Task: estimate the r2SCAN+U result for barium chromium oxide (Ba₂Cr₇O₁₄) (R-3m, no. 166).
Answer: transport spin polarization 100 %

Task: estimate the r2SCAN+U+rVV10 result for potassium calcium chromium chloride (K₃CaCr₂Cl₉) (P-3m1, no. 164).
Answer: transport spin polarization 100 %

Q: What does r2SCAN+rVV10 give for strontium uranium sulfide (Sr₂U₃S₈) (C2/m, no. 12)?
A: The transport spin polarization is 100 %.

Q: What does r2SCAN give for rubidium palladium neptunium sulfide (RbPdNp₂S₄) (Cmcm, no. 63)?
A: The transport spin polarization is 73 %.

Q: What does r2SCAN+rVV10 give for cesium nickel uranium selenide (CsNiUSe₃) (Cmcm, no. 63)?
A: The transport spin polarization is 100 %.

Task: estimate the r2SCAN+rVV10 result for Rb2MgU2Se6 (C2/m).
Answer: transport spin polarization 100 %

Q: What does r2SCAN give for Na4MnPu3S8 (R-3m)?
A: The transport spin polarization is 100 %.

Task: estimate the r2SCAN+U result for copper magnesium oxide (CuMg₄O₅) (I4/mmm, no. 139).
Answer: transport spin polarization -100 %

Task: estimate the r2SCAN+U+rVV10 result for F₂MnSb (R-3m, no. 166).
Answer: transport spin polarization 0.0 %

Task: estimate the r2SCAN+rVV10 result for rubidium cerium cadmium sulfide (Rb₃Ce₃CdS₈) (R-3m, no. 166).
Answer: transport spin polarization 100 %

Q: What does r2SCAN+U give for lithium copper manganese chloride (LiCu₂MnCl₆) (C2/c, no. 15)?
A: The transport spin polarization is 100 %.

Task: estimate the r2SCAN result for AsCeOSe₂ (P2₁/m, no. 11).
Answer: transport spin polarization -23 %

Q: What does r2SCAN give for SrTa2F11 (Ibam)?
A: The transport spin polarization is 100 %.

Q: What does r2SCAN+U+rVV10 give for InVBr4 (C2/m)?
A: The transport spin polarization is -34 %.